Simulation summary

Formula; Symmetry; Case; Functional; Result; experimental value
ScMgGe; Pnma; -; r2SCAN meta-GGA; "crystallographic density Dx 4.02 g cm⁻³; decomposition energy ΔEd (compound minus competing phases) 33 meV/atom; cohesive energy 3.81 eV per atom; DOS at the Fermi level 0.53 per eV per atom"; -
scheelite-type zirconium germanate; -; -; DFT (PBE); "crystallographic density Dx 5.86 g cm⁻³; decomposition energy ΔEd (compound minus competing phases) -8 meV/atom; cohesive energy 6.25 eV per atom"; -
Cs2Zn3N2S; R-3m; -; r2SCAN meta-GGA; "crystallographic density Dx 4.67 g cm⁻³; decomposition energy ΔEd (compound minus competing phases) 173 meV/atom; cohesive energy 2.60 eV per atom"; -
LaPuSn; I4/mmm; -; DFT (PBE); "crystallographic density Dx 8.78 g cm⁻³; decomposition energy ΔEd (compound minus competing phases) 27 meV/atom; cohesive energy 4.10 eV per atom; DOS at the Fermi level 1.90 per eV per atom"; -
perovskite YGaO₃; -; spin-unpolarized; r2SCAN meta-GGA; "crystallographic density Dx 6.25 g cm⁻³; cohesive energy 6.10 eV per atom"; -
PtSeS; P3m1; -; r2SCAN meta-GGA; "crystallographic density Dx 7.85 g cm⁻³; decomposition energy ΔEd (compound minus competing phases) 13 meV/atom; cohesive energy 4.16 eV per atom"; -
Cs2Cu2TiS4; P42/mcm; -; DFT (PBE); "crystallographic density Dx 4.14 g cm⁻³; decomposition energy ΔEd (compound minus competing phases) -54 meV/atom; cohesive energy 3.97 eV per atom"; -
Cs₂Co₂O₅; C2/m; -; r²SCAN+U; crystallographic density Dx 4.97 g cm⁻³; -
γ-Ti3O5; C2/c; -; DFT (PBE); "crystallographic density Dx 4.30 g cm⁻³; decomposition energy ΔEd (compound minus competing phases) 16 meV/atom; cohesive energy 6.87 eV per atom; DOS at the Fermi level 0.62 per eV per atom"; "density = 4.35 g/cm³ (γ, monoclinic, X-ray density); Ti3O5 (monoclinic, C2/m): cohesive energy = 6.5978 eV per atom (0 K)"
LiNiVF6; P42nm; -; DFT (PBE); "crystallographic density Dx 3.78 g cm⁻³; cohesive energy 4.59 eV per atom"; -
BaMnFe2O6; C2/m; -; DFT (PBE); "crystallographic density Dx 4.66 g cm⁻³; decomposition energy ΔEd (compound minus competing phases) 91 meV/atom; cohesive energy 5.15 eV per atom"; -
YTiGe; P4/nmm; spin-unpolarized; r2SCAN meta-GGA; "crystallographic density Dx 5.52 g cm⁻³; cohesive energy 5.01 eV per atom; DOS at the Fermi level 0.84 per eV per atom"; -
NaTmO₂; R3̄m; -; r2SCAN meta-GGA; "crystallographic density Dx 7.07 g cm⁻³; decomposition energy ΔEd (compound minus competing phases) -132 meV/atom"; -
Cs₄CuNi₃O₈; Amm2; -; r2SCAN meta-GGA; "crystallographic density Dx 4.27 g cm⁻³; cohesive energy 3.98 eV per atom"; -
IrTeBr; P3m1; -; r²SCAN+rVV10; "crystallographic density Dx 8.70 g cm⁻³; decomposition energy ΔEd (compound minus competing phases) 35 meV/atom; cohesive energy 4.17 eV per atom"; -
KMgInSb₂; P3m1; -; r²SCAN+rVV10; "crystallographic density Dx 4.31 g cm⁻³; decomposition energy ΔEd (compound minus competing phases) 1 meV/atom; cohesive energy 2.72 eV per atom"; -